Relaxed structures from a DFT study of these cases:
- W on Zn's site with added H near the interface of amorphous HfO2 on amorphous InGaZn4O7
- W on Zn's site near the interface of amorphous HfO2 on amorphous InGaZn4O7

They can include metastable forms and reference structures, such as a clean host or a free molecule. Learned potentials proposed many of the starting structures, and made any amorphous part.

A periodic cell (Ga11HHf40In11O157WZn43, charge +3), relaxed in HSE06:
264
Lattice="11 0 0 0 11 0 0 0 26.5684" pbc="T T T"
O 4.359 8.642 0.161
O 10.996 7.127 0.522
O 2.942 6.482 0.65
In 1.584 2.479 0.827
O 6.745 8.912 0.945
O 9.729 9.479 0.88
Zn 0.179 10.772 1.008
Zn 7.349 7.065 1.075
O 6.186 5.489 1.325
Zn 5.986 1.778 1.441
O 1.356 4.431 1.399
Zn 2.81 8.342 1.435
O 5.239 10.975 1.501
O 1.834 9.935 1.586
In 7.983 10.44 1.568
Zn 4.441 6.016 1.921
Zn 3.376 0.025 2.042
O 10.975 1.541 1.988
Zn 10.213 7.916 2.132
O 7.898 1.366 2.258
O 2.721 1.815 2.427
O 9.026 4.059 2.523
Zn 5.492 9.131 2.528
Zn 7.048 4.32 2.606
Ga 9.392 2.294 2.671
O 8.494 7.16 2.734
O 5.636 3.056 2.847
O 4.18 7.754 2.879
Zn 1.582 5.095 3.151
O 3.57 5.299 3.534
O 0.23 6.462 3.552
O 7.099 9.877 3.589
Zn 1.046 1.738 3.706
In 3.799 3.111 3.712
O 10.304 9.106 3.89
O 4.096 10.443 3.866
In 9.19 5.593 3.982
Zn 8.228 8.506 4.313
Zn 5.855 0.138 4.427
O 9.982 1.772 4.43
O 1.78 3.431 4.354
O 7.308 4.691 4.553
Ga 3.669 6.945 4.557
Ga 0.455 7.884 4.687
Zn 10.124 10.859 4.675
O 2.255 8.312 4.864
O 4.95 1.861 5.092
Ga 2.841 10.054 5.075
O 1.363 0.28 5.171
Zn 6.364 3.172 5.207
O 8.289 7.081 5.608
O 10.122 4.849 5.737
O 5.12 7.322 5.664
Zn 1.093 4.491 5.835
Zn 6.584 6.016 5.835
Zn 9.566 2.976 5.976
O 2.466 5.908 5.96
O 9.13 10.332 6.245
O 0.061 7.681 6.462
O 6.268 10.734 6.458
O 5.491 4.421 6.604
Zn 4.571 0.964 6.741
O 7.854 2.308 6.722
Zn 5.543 8.89 6.717
O 3.708 9.974 6.724
Ga 1.126 1.22 6.774
O 0.39 2.864 6.882
Ga 7.903 0.443 6.985
Zn 3.854 5.199 7.154
In 9.489 6.355 7.184
Zn 2.053 7.413 7.154
Zn 10.472 9.371 7.33
O 2.719 1.162 7.726
O 0.149 0.155 7.913
O 7.716 5.412 8.019
In 6.617 3.557 8.177
O 5.269 1.924 8.343
O 1.625 8.926 8.286
O 3.635 6.883 8.356
Ga 2.79 10.368 8.411
O 2.599 4.171 8.463
O 6.511 8.302 8.514
Zn 0.657 3.734 8.652
O 10.669 5.408 8.682
O 9.748 8.127 8.831
O 7.875 0.171 8.891
Zn 3.469 2.54 8.979
Zn 5.907 0.275 9.121
Zn 4.519 8.266 9.399
O 4.372 10.155 9.384
In 6.585 6.361 9.475
O 5.201 4.741 9.639
In 8.139 9.184 9.568
Ga 0.443 0.592 9.677
O 0.337 2.343 9.959
In 3.227 5.567 9.971
In 0.612 8.682 10.044
O 7.178 3.137 10.239
O 2.067 10.866 10.21
Ga 10.006 5.843 10.288
O 10.397 10.297 10.516
Zn 7.767 1.364 10.629
O 5.315 7.289 10.843
O 3.664 2.326 10.921
O 8.249 6.254 10.861
O 6.121 0.444 11.119
O 2.457 8.239 11.098
Zn 5.321 3.44 11.168
O 0.265 6.92 11.172
In 3.986 0.185 11.309
Zn 8.051 4.281 11.449
O 10.034 4.348 11.403
O 7.984 9.198 11.645
Zn 10.671 2.525 11.726
H 2.65 8.943 11.728
O 9.019 1.426 12.124
Zn 9.418 10.456 12.158
W 1.856 6.523 12.26
Zn 2.606 2.434 12.54
Zn 8.045 7.452 12.549
Ga 4.966 7.75 12.577
O 4.614 9.552 12.564
O 1.326 4.946 12.774
Zn 6.49 10.443 12.788
O 3.586 6.459 12.897
O 5.247 3.918 13.034
O 0.814 1.998 13.196
Zn 10.128 4.97 13.21
O 3.801 0.955 13.319
O 8.184 3.993 13.371
O 6.367 7.001 13.51
O 1.446 7.874 13.477
Ga 8.272 2.166 13.732
O 6.606 1.437 13.785
O 9.425 6.719 13.78
O 10.125 10.047 13.869
Zn 6.599 4.939 14.094
Zn 0.634 0.284 14.242
Zn 3.935 4.973 14.278
Zn 10.602 8.197 14.302
O 2.98 3.251 14.35
O 7.156 9.552 14.403
Hf 4.939 2.202 14.562
Zn 3.972 10.363 14.581
O 4.398 8.4 14.934
O 10.662 4.51 15
O 9.262 1.528 15.116
Hf 1.127 3.138 15.132
O 2.015 10.094 15.085
Hf 2.41 7.979 15.447
Hf 6.417 7.937 15.546
Hf 8.748 10.263 15.511
O 5.348 3.957 15.635
O 2.9 6.004 15.616
O 7.225 6.045 15.685
Hf 9.268 5.831 15.795
O 0.86 1.365 15.92
O 4.806 0.783 15.997
O 0.428 7.525 15.961
O 8.637 8.213 16.065
O 8.325 4.067 16.311
O 10.477 9.97 16.529
O 7.651 0.459 16.661
O 1.794 3.719 16.902
O 5.165 6.561 17.047
Hf 8.822 2.238 17.118
O 5.967 9.15 17.109
Hf 1.369 10.681 17.11
O 2.687 8.887 17.244
Hf 6.532 4.731 17.326
Hf 3.253 5.08 17.413
O 9.826 6.212 17.637
Hf 5.878 0.189 17.71
Hf 10.424 8.164 17.705
O 10.137 1.109 18.245
O 7.226 2.825 18.205
O 10.147 3.602 18.153
Hf 4.462 8.099 18.2
O 2.067 1.087 18.256
O 4.776 4.17 18.318
Hf 0.859 2.598 18.615
O 7.447 5.796 18.741
O 3.035 6.548 18.689
O 0.406 9.733 18.741
O 8.851 8.759 18.89
O 4.582 10.061 18.9
O 7.382 0.217 19.117
O 5.123 1.586 19.248
O 2.246 4.097 19.289
Hf 9.263 5.102 19.341
O 0.543 7.302 19.372
Hf 9.35 10.717 19.583
O 5.573 7.625 19.84
Hf 4.147 3.358 20.101
Hf 7.102 1.991 20.284
Hf 1.726 5.868 20.331
Hf 7.622 7.896 20.302
O 8.495 3.643 20.466
Hf 1.076 8.983 20.544
Hf 4.322 0.094 20.579
O 0.498 2.195 20.564
O 10.823 4.968 20.711
O 2.376 10.531 20.658
O 8.886 1.184 20.841
O 8.84 6.515 20.93
O 3.308 1.851 21.128
O 5.861 3.494 21.09
O 2.598 7.692 21.113
O 10.782 10.468 21.109
O 3.542 5.065 21.294
O 8.298 9.591 21.28
O 6.088 0.644 21.515
Hf 9.84 2.749 21.704
Hf 4.687 7.417 21.734
Hf 1.553 0.966 21.889
O 4.709 9.519 21.853
O 10.927 7.98 22.053
O 6.681 8.049 22.187
O 1.35 5.847 22.428
Hf 10.111 6.026 22.549
O 7.858 2.566 22.735
O 5.765 5.924 22.68
Hf 6.548 10.101 22.74
O 1.664 3.102 22.92
Hf 9.903 9.875 22.912
O 10.793 1.225 23.013
Hf 6.508 4.091 22.983
O 1.434 9.743 22.964
O 10.265 4.022 23.22
Hf 2.874 4.555 23.2
Hf 1.621 7.706 23.379
O 8.236 5.503 23.457
O 3.665 7.387 23.453
O 4.604 3.477 23.644
O 8.272 10.897 23.577
O 2.555 0.889 23.7
O 8.886 8.216 23.743
Hf 7.087 7.118 24.112
O 5.712 0.621 24.283
O 0.004 6.778 24.459
O 6.082 8.936 24.519
Hf 0.428 2.541 24.566
Hf 7.739 1.502 24.696
O 2.488 5.689 24.841
O 10.725 9.759 24.812
Hf 4.076 1.865 24.894
Zn 9.062 4.203 24.935
Hf 1.827 10.449 24.934
O 7.127 3.575 24.979
O 9.493 2.15 25.195
O 2.148 8.458 25.219
O 5.613 6.16 25.301
O 2.361 2.957 25.491
Hf 3.912 7.184 25.496
Hf 9.884 8.104 25.639
O 10.919 4.185 25.726
O 3.626 0.056 25.837
O 8.218 7.011 25.895
O 0.846 0.92 26.009
Hf 5.544 10.187 26.099
Zn 5.87 4.404 26.249
O 7.294 0.352 26.318
Hf 1.109 5.645 26.379
O 5.052 2.626 26.472

A periodic cell (Ga11HHf40In11O157WZn43, charge +3), relaxed in HSE06:
264
Lattice="11 0 0 0 11 0 0 0 26.5684" pbc="T T T"
O 4.362 8.636 0.156
O 10.997 7.121 0.515
O 2.951 6.475 0.653
In 1.592 2.47 0.836
O 6.748 8.912 0.941
O 9.737 9.473 0.876
Zn 0.189 10.764 1.018
Zn 7.354 7.065 1.079
O 6.196 5.486 1.321
Zn 5.986 1.778 1.447
O 1.36 4.423 1.411
Zn 2.835 8.334 1.459
O 5.245 10.975 1.491
O 1.852 9.929 1.569
In 7.991 10.439 1.562
Zn 4.451 5.998 1.934
O 10.98 1.536 1.986
Zn 3.386 0.022 2.054
Zn 10.221 7.903 2.137
O 7.903 1.37 2.233
O 2.728 1.808 2.434
O 9.024 4.056 2.533
Zn 5.506 9.13 2.536
Zn 7.044 4.321 2.626
Ga 9.395 2.291 2.67
O 8.498 7.153 2.724
O 5.617 3.072 2.817
O 4.208 7.74 2.887
Zn 1.587 5.087 3.171
O 3.572 5.293 3.543
O 0.229 6.455 3.546
O 7.12 9.877 3.579
Zn 1.049 1.726 3.711
In 3.807 3.104 3.731
O 10.314 9.098 3.888
O 4.116 10.425 3.859
In 9.185 5.591 3.994
Zn 8.232 8.498 4.308
O 9.98 1.756 4.423
O 1.786 3.417 4.364
Zn 5.872 0.1 4.46
O 7.303 4.681 4.573
Ga 3.686 6.936 4.575
Ga 0.467 7.873 4.687
Zn 10.117 10.845 4.679
O 2.266 8.303 4.834
O 4.974 1.841 5.08
Ga 2.861 10.034 5.072
O 1.381 0.263 5.162
Zn 6.385 3.152 5.241
O 8.306 7.069 5.582
O 10.121 4.838 5.744
O 5.116 7.292 5.715
Zn 1.092 4.471 5.85
Zn 6.596 5.994 5.898
Zn 9.557 2.965 5.969
O 2.456 5.902 5.954
O 9.136 10.33 6.259
O 0.068 7.668 6.46
O 6.278 10.72 6.476
O 5.46 4.366 6.607
Zn 4.608 0.957 6.741
O 7.85 2.309 6.733
O 3.739 9.95 6.715
Ga 1.134 1.201 6.761
Zn 5.538 8.843 6.841
O 0.372 2.833 6.87
Ga 7.905 0.441 7.001
Zn 3.848 5.191 7.143
In 9.468 6.357 7.182
Zn 2.036 7.366 7.186
Zn 10.489 9.356 7.329
O 2.735 1.125 7.701
O 0.153 0.147 7.903
O 7.624 5.478 7.974
In 6.595 3.578 8.204
O 1.649 8.919 8.276
O 5.284 1.879 8.374
O 2.568 4.082 8.366
O 3.589 6.8 8.404
Ga 2.831 10.34 8.38
O 6.6 8.335 8.498
Zn 0.608 3.72 8.634
O 10.625 5.389 8.671
O 9.801 8.111 8.837
O 7.881 0.177 8.909
Zn 3.477 2.5 8.939
Zn 5.901 0.186 9.131
O 4.366 10.054 9.426
In 6.466 6.451 9.454
O 5.187 4.736 9.644
In 8.199 9.176 9.558
Ga 0.44 0.6 9.657
Zn 4.041 8.134 9.74
O 0.343 2.345 9.965
In 3.121 5.365 9.966
In 0.664 8.715 10.066
O 7.198 3.174 10.242
O 2.063 10.861 10.183
Ga 9.969 5.904 10.261
O 10.401 10.311 10.505
Zn 7.772 1.391 10.584
O 8.202 6.3 10.829
O 3.628 2.351 10.914
O 5.356 7.377 10.962
O 2.463 8.09 11.021
O 6.078 0.561 11.118
Zn 5.338 3.421 11.155
O 0.177 6.977 11.194
In 3.915 0.226 11.268
O 10.003 4.384 11.37
H 5.412 9.251 11.392
Zn 8.031 4.353 11.453
O 7.984 9.244 11.635
Zn 10.635 2.569 11.708
O 8.999 1.449 12.125
Zn 9.428 10.479 12.142
W 1.869 6.649 12.179
O 4.948 9.509 12.211
Zn 2.572 2.444 12.508
Zn 8.013 7.479 12.509
O 1.275 5.072 12.734
Ga 4.916 7.701 12.789
Zn 6.575 10.653 12.837
O 3.564 6.418 12.913
O 5.24 3.883 13.035
Zn 10.237 5.079 13.14
O 0.798 1.999 13.175
O 3.832 0.856 13.317
O 8.18 4.043 13.379
O 1.434 7.883 13.511
O 6.405 6.971 13.581
Ga 8.3 2.231 13.734
O 6.632 1.48 13.821
O 9.4 6.736 13.803
O 10.119 10.055 13.861
Zn 6.579 4.947 14.096
Zn 0.622 0.286 14.219
Zn 3.878 4.961 14.246
O 2.963 3.219 14.309
Zn 10.589 8.204 14.294
O 7.151 9.592 14.383
Hf 4.93 2.239 14.532
O 4.361 8.488 14.635
Zn 3.92 10.466 14.798
O 10.649 4.466 14.948
O 9.258 1.522 15.112
Hf 1.11 3.116 15.115
O 1.978 10.12 15.113
Hf 2.395 7.978 15.427
Hf 8.729 10.306 15.485
O 5.301 3.976 15.638
O 2.909 6.024 15.614
Hf 6.495 7.943 15.571
O 7.242 6.018 15.728
Hf 9.26 5.742 15.752
O 0.824 1.363 15.917
O 4.777 0.85 16.02
O 0.441 7.569 15.968
O 8.549 8.263 16.086
O 8.305 4.002 16.271
O 10.427 9.964 16.535
O 7.629 0.478 16.658
O 1.796 3.72 16.871
O 5.18 6.65 16.989
O 5.869 9.212 17.023
Hf 8.818 2.215 17.126
Hf 1.322 10.684 17.111
O 2.744 8.915 17.196
Hf 6.541 4.707 17.327
Hf 3.245 5.076 17.397
O 9.804 6.199 17.582
Hf 5.867 0.227 17.725
Hf 10.384 8.155 17.695
O 10.145 3.601 18.133
O 2.064 1.086 18.235
O 10.161 1.093 18.241
O 7.216 2.823 18.203
Hf 4.462 8.115 18.197
O 4.779 4.205 18.321
Hf 0.858 2.596 18.605
O 7.45 5.769 18.731
O 3.029 6.556 18.661
O 0.407 9.698 18.727
O 8.828 8.758 18.891
O 4.615 10.07 18.921
O 7.388 0.238 19.114
O 5.117 1.601 19.253
O 2.245 4.102 19.263
Hf 9.278 5.114 19.332
O 0.508 7.274 19.367
Hf 9.343 10.716 19.591
O 5.585 7.628 19.837
Hf 4.146 3.366 20.101
Hf 7.108 2.004 20.307
Hf 1.723 5.864 20.322
Hf 7.622 7.902 20.322
O 8.506 3.652 20.443
Hf 1.072 8.973 20.538
Hf 4.319 0.1 20.591
O 0.51 2.195 20.551
O 2.373 10.527 20.646
O 10.825 4.938 20.716
O 8.902 1.198 20.832
O 8.849 6.516 20.922
O 3.303 1.857 21.126
O 5.859 3.507 21.085
O 2.602 7.691 21.085
O 10.787 10.468 21.101
O 3.531 5.061 21.284
O 8.303 9.601 21.277
O 6.089 0.647 21.514
Hf 9.858 2.772 21.69
Hf 4.687 7.428 21.731
Hf 1.55 0.96 21.885
O 4.701 9.526 21.865
O 10.924 7.985 22.047
O 6.68 8.063 22.192
O 1.348 5.855 22.418
Hf 10.11 6.028 22.554
O 7.849 2.578 22.705
O 5.767 5.934 22.66
Hf 6.541 10.113 22.756
O 1.66 3.112 22.922
Hf 9.906 9.882 22.913
O 10.793 1.233 23.001
Hf 6.506 4.103 22.984
O 1.439 9.745 22.958
O 10.259 4.029 23.221
Hf 2.871 4.564 23.198
O 3.654 7.364 23.443
Hf 1.613 7.709 23.381
O 8.234 5.514 23.451
O 4.601 3.485 23.638
O 8.274 10.91 23.565
O 2.55 0.894 23.695
O 8.881 8.232 23.744
Hf 7.087 7.125 24.117
O 5.715 0.62 24.269
O 10.996 6.784 24.446
O 6.076 8.936 24.519
Hf 0.434 2.535 24.568
Hf 7.737 1.506 24.695
O 2.477 5.685 24.845
O 10.732 9.758 24.806
Hf 4.078 1.869 24.89
Zn 9.068 4.205 24.936
Hf 1.835 10.45 24.935
O 7.136 3.581 24.969
O 9.495 2.15 25.183
O 2.153 8.457 25.213
O 5.611 6.154 25.288
O 2.367 2.951 25.498
Hf 3.908 7.178 25.497
Hf 9.884 8.108 25.642
O 10.924 4.181 25.725
O 3.632 0.057 25.825
O 8.218 7.013 25.892
O 0.848 0.916 26.006
Hf 5.545 10.185 26.105
O 7.306 0.339 26.299
Zn 5.882 4.403 26.254
Hf 1.114 5.634 26.398
O 5.074 2.616 26.453

A periodic cell (Ga11HHf40In11O157WZn43, charge +2, net moment 1 μB), relaxed in HSE06:
264
Lattice="11 0 0 0 11 0 0 0 26.5684" pbc="T T T"
O 4.366 8.64 0.153
O 10.994 7.126 0.52
O 2.942 6.487 0.651
In 1.58 2.482 0.826
O 6.749 8.914 0.937
O 9.731 9.479 0.88
Zn 0.179 10.773 1.01
Zn 7.349 7.065 1.069
O 6.186 5.487 1.325
Zn 5.98 1.782 1.444
O 1.356 4.436 1.401
Zn 2.823 8.345 1.438
O 5.24 10.976 1.491
O 1.841 9.938 1.571
In 7.985 10.445 1.56
Zn 4.439 6.014 1.924
Zn 3.379 0.031 2.043
O 10.971 1.546 1.989
Zn 10.21 7.913 2.133
O 7.898 1.375 2.242
O 2.717 1.819 2.429
O 9.019 4.067 2.535
Zn 5.498 9.134 2.519
Zn 7.039 4.328 2.623
Ga 9.388 2.301 2.674
O 8.488 7.163 2.728
O 5.628 3.059 2.85
O 4.193 7.753 2.88
Zn 1.576 5.1 3.157
O 3.564 5.302 3.536
O 0.221 6.465 3.55
O 7.101 9.884 3.578
Zn 1.041 1.743 3.709
In 3.794 3.113 3.724
O 10.306 9.112 3.886
O 4.09 10.441 3.863
In 9.175 5.605 3.998
Zn 8.223 8.514 4.312
Zn 5.847 0.12 4.442
O 9.976 1.776 4.43
O 1.773 3.436 4.359
O 7.298 4.691 4.569
Ga 3.674 6.947 4.566
Ga 0.456 7.886 4.686
Zn 10.12 10.862 4.679
O 2.256 8.315 4.836
O 4.938 1.85 5.091
Ga 2.837 10.052 5.078
O 1.361 0.285 5.171
Zn 6.356 3.163 5.216
O 8.298 7.086 5.591
O 10.114 4.856 5.748
O 5.119 7.311 5.683
Zn 1.084 4.495 5.846
Zn 6.592 6.002 5.892
Zn 9.553 2.983 5.98
O 2.454 5.917 5.961
O 9.118 10.337 6.241
O 0.065 7.688 6.458
O 6.254 10.724 6.454
O 5.451 4.388 6.595
Zn 4.564 0.957 6.747
O 7.839 2.309 6.716
O 3.691 9.964 6.732
Ga 1.118 1.225 6.777
Zn 5.518 8.872 6.772
O 0.376 2.867 6.883
Ga 7.885 0.441 6.987
Zn 3.837 5.196 7.162
In 9.478 6.379 7.196
Zn 2.037 7.401 7.184
Zn 10.463 9.375 7.336
O 2.708 1.152 7.729
O 0.137 0.162 7.907
O 7.646 5.449 7.942
In 6.589 3.559 8.181
O 5.26 1.907 8.348
O 1.599 8.925 8.299
O 2.581 4.149 8.441
O 3.614 6.867 8.374
Ga 2.77 10.363 8.423
O 6.487 8.322 8.525
Zn 0.632 3.746 8.661
O 10.637 5.414 8.693
O 9.713 8.129 8.791
O 7.858 0.175 8.887
Zn 3.457 2.529 8.98
Zn 5.889 0.256 9.137
O 4.347 10.146 9.402
In 6.553 6.379 9.457
Zn 4.407 8.246 9.501
O 5.199 4.729 9.617
In 8.128 9.188 9.57
Ga 0.422 0.593 9.676
O 0.327 2.344 9.957
In 3.206 5.514 9.986
In 0.602 8.68 10.074
O 7.187 3.144 10.229
O 2.037 10.854 10.225
Ga 10.008 5.892 10.309
O 10.358 10.3 10.487
Zn 7.76 1.37 10.636
O 8.216 6.252 10.834
O 3.663 2.32 10.918
O 5.328 7.285 10.868
O 2.5 8.19 11.042
O 6.113 0.448 11.122
Zn 5.325 3.439 11.162
O 0.113 7.038 11.246
In 3.973 0.179 11.333
O 10.029 4.366 11.395
Zn 8.052 4.293 11.451
O 7.979 9.209 11.646
Zn 10.683 2.552 11.733
H 2.671 8.865 11.711
O 9.026 1.443 12.119
W 1.856 6.467 12.215
Zn 9.419 10.467 12.155
Zn 2.622 2.476 12.546
Zn 8.049 7.447 12.526
Ga 4.952 7.722 12.605
O 4.624 9.544 12.583
O 1.352 4.875 12.73
Zn 6.495 10.428 12.782
O 5.257 3.907 13.024
O 3.593 6.555 13.083
O 0.832 2 13.194
Zn 10.182 5.011 13.192
O 3.811 0.972 13.324
O 8.189 4.011 13.375
O 6.393 7.014 13.525
O 1.46 7.913 13.453
Ga 8.283 2.186 13.731
O 6.625 1.438 13.783
O 9.415 6.726 13.786
O 10.138 10.067 13.859
Zn 6.601 4.959 14.095
Zn 0.673 0.281 14.229
Zn 10.658 8.19 14.204
Zn 3.925 5.002 14.258
O 3.002 3.261 14.374
O 7.185 9.567 14.406
Hf 4.963 2.22 14.556
Zn 3.996 10.374 14.596
O 10.674 4.508 14.989
O 4.444 8.441 15.014
O 9.274 1.557 15.12
Hf 1.141 3.136 15.129
O 2.046 10.106 15.07
Hf 2.432 7.936 15.34
Hf 6.458 7.967 15.547
Hf 8.785 10.277 15.505
O 5.396 3.969 15.623
O 2.885 5.987 15.669
O 7.246 6.07 15.705
Hf 9.289 5.838 15.779
O 0.883 1.364 15.92
O 0.424 7.528 15.93
O 4.832 0.796 16
O 8.653 8.247 16.092
O 8.336 4.087 16.329
O 10.511 9.987 16.52
O 7.674 0.464 16.666
O 1.791 3.706 16.916
Hf 8.827 2.252 17.118
O 5.168 6.534 17.071
O 6.01 9.147 17.141
Hf 1.414 10.648 17.084
O 2.683 8.859 17.206
Hf 6.535 4.758 17.326
Hf 3.246 5.077 17.439
O 9.83 6.216 17.63
Hf 5.895 0.183 17.701
Hf 10.437 8.168 17.666
O 7.235 2.833 18.216
O 10.159 3.603 18.164
Hf 4.445 8.103 18.158
O 2.082 1.06 18.253
O 10.134 1.115 18.251
O 4.784 4.157 18.318
Hf 0.869 2.571 18.592
O 3.04 6.544 18.721
O 0.424 9.717 18.725
O 7.456 5.824 18.764
O 8.868 8.757 18.892
O 4.565 10.065 18.877
O 7.386 0.217 19.123
O 5.129 1.583 19.25
O 2.248 4.083 19.3
Hf 9.277 5.11 19.334
O 0.537 7.277 19.378
Hf 9.352 10.716 19.574
O 5.559 7.635 19.827
Hf 4.152 3.344 20.097
Hf 7.111 1.993 20.282
Hf 1.726 5.858 20.334
Hf 7.619 7.876 20.267
O 8.495 3.654 20.467
Hf 1.07 8.969 20.525
Hf 4.325 0.083 20.566
O 0.516 2.183 20.555
O 10.818 4.941 20.73
O 2.379 10.513 20.66
O 8.899 1.191 20.837
O 8.853 6.52 20.93
O 3.314 1.835 21.13
O 5.861 3.487 21.093
O 2.586 7.688 21.131
O 10.783 10.457 21.099
O 3.548 5.065 21.296
O 8.29 9.585 21.275
O 6.091 0.635 21.508
Hf 9.862 2.763 21.679
Hf 4.689 7.406 21.714
O 4.714 9.509 21.844
Hf 1.557 0.952 21.883
O 10.928 7.979 22.053
O 6.684 8.031 22.168
O 1.348 5.843 22.433
Hf 10.111 6.024 22.549
O 7.861 2.562 22.731
O 5.768 5.917 22.677
Hf 6.563 10.084 22.711
O 1.67 3.107 22.916
Hf 9.907 9.866 22.902
O 10.798 1.226 23.004
Hf 6.512 4.083 22.981
O 1.43 9.75 22.969
O 10.266 4.014 23.224
Hf 2.881 4.557 23.198
O 3.672 7.377 23.448
Hf 1.63 7.709 23.366
O 8.238 5.497 23.456
O 4.606 3.475 23.646
O 8.276 10.887 23.569
O 2.549 0.893 23.705
O 8.888 8.206 23.735
Hf 7.085 7.113 24.1
O 5.713 0.628 24.285
O 0.011 6.779 24.459
O 6.09 8.936 24.505
Hf 0.431 2.538 24.556
Hf 7.744 1.495 24.68
O 2.494 5.682 24.846
O 10.72 9.757 24.81
Hf 4.078 1.862 24.893
Zn 9.064 4.192 24.932
Hf 1.825 10.448 24.936
O 7.128 3.569 24.979
O 9.496 2.144 25.191
O 2.154 8.457 25.211
O 5.615 6.159 25.299
O 2.36 2.954 25.492
Hf 3.912 7.181 25.492
Hf 9.884 8.1 25.633
O 10.922 4.181 25.728
O 3.629 0.052 25.831
O 8.216 7.011 25.889
O 0.845 0.918 26.012
Hf 5.55 10.187 26.086
Zn 5.872 4.402 26.248
O 7.301 0.344 26.306
Hf 1.108 5.646 26.377
O 5.046 2.628 26.476
